Simulation summary

SnSi7 (space group R3), at 3 GPa / PET-OMat-S (machine-learned potential) (remark: without LO-TO splitting) / top zone-centre optical mode 482 1/cm
GeO6Zr2 (space group C222) / PBE / effective mass of electrons 0.70 m_e
Sc2InGaN4 (space group Pmm2), +0.5% biaxial strain in the (001) plane / PBE / lattice parameter a 3.224 Å / b 4.577 Å / lattice parameter c 6.303 Å / D_calc 5.900 g/cm3 / average nearest-neighbor distance 2.216 Å / shortest bond length from Ga to its first coordination sphere 2.187 Å
NiAs-type CrSb (space group P63/mmc) / r2SCAN+rVV10 / total magnetic moment per atom 1.44 Bohr magnetons per atom
Ge8SSe7 (space group Pm), -1.2% biaxial strain in the (001) plane / rev-vdW-DF2 / mean atomic volume 22.8 A^3/atom
CaCdSn2 (space group P4/mmm), +1.2% (001) biaxial strain / LDA / average DOS within approximately ±0.2 eV of the Fermi level 0.415 states/eV per atom
AgBr4Sc (space group P2/m), -2.4% uniaxial deformation along [001] / vdW-DF-C09 / calculated minimum vertical band gap 1.300 eV
PW (space group P63mc) / rev-vdW-DF2 / average DOS within approximately ±0.2 eV of the Fermi level 0.667 states/eV per atom / ⟨vF⟩ 4.369 10⁵ m/s
GeO8Si2Zr (space group C2/m) / r2SCAN / mean atomic volume 9.4 A^3/atom
SeTeW, sheet / WC / electron affinity (EA) 3.30 eV
N3NbTa2 (space group P-6) / revPBE / mean atomic volume 11.7 A^3/atom
ordered Ge0.5Si0.5O2 (space group P21/c), +1% uniaxial deformation along [100] / PBE / lattice parameter a 5.208 Å / b 4.338 Å / lattice parameter c 5.169 Å / D_calc 5.159 g/cm3 / average nearest-neighbor distance 1.795 Å / shortest bond length from O to its first coordination sphere 1.772 Å
CdHgTe2 (space group P3m1) / PBEsol (remark: doubtful) / Hill shear modulus 12.75 GPa / Hill-averaged Young's modulus 34.71 GPa / elastic stiffness constant C11 60.13 GPa / elastic stiffness constant C12 36.55 GPa / elastic stiffness constant C13 27.70 GPa / elastic stiffness constant C33 71.69 GPa
Hf2N4Si (space group Pm) / revTPSS (remark: doubtful) / hole conductivity effective mass (directional harmonic mean) 1.887 m_e
AgCu2Ti2 (space group R3m) / PBE / mean atomic volume 15.3 A^3/atom
AlB2Ga3N6 (space group Amm2), external pressure of 2 GPa / vdW-DF-cx / calculated minimum vertical band gap 2.227 eV
O5VW (space group I4mm) / PBE / average DOS within approximately ±0.2 eV of the Fermi level 0.327 states/eV per atom
CoNiPtRu (space group Pmmm) / PBE / D_calc 13.24 g/cm3 / average nearest-neighbor distance 2.597 Å / lattice parameter a 3.589 Å / b 3.754 Å / lattice parameter c 3.853 Å / mean bond length between the Pt site and its 12 nearest neighbours 2.640 Å
ordered Sc0.8In0.2N (space group R-3m), +1.6% (0001) biaxial strain / PBE / lattice parameter a 3.282 Å / lattice parameter c 38.99 Å / D_calc 4.994 g/cm3 / average nearest-neighbor distance 2.287 Å / shortest bond length from In to its first coordination sphere 2.346 Å / longest In–neighbour distance in the first coordination sphere 2.346 Å
ordered TaSi0.75Ge0.25 (space group Pmmm) / AM05 (remark: doubtful: it includes the strain energy of another functional's geometry) / formation energy from the elements -0.28 eV/atom
Si-II / optB88-vdW / resistivity–mean free path product in the basal plane 6.381 10⁻¹⁶ Ω m² / bulk resistivity × MFP, c direction 6.385 10⁻¹⁶ Ω m²
GeNbSi2Ti2 (space group P2/m) / PBEsol / formation energy from the elements -0.52 eV/atom
LiNaO4V2 (space group P-3m1) / PBE / bulk modulus 161 GPa
GePt6Si2 (space group P31m) / LAK / average DOS within approximately ±0.2 eV of the Fermi level 0.171 states/eV per atom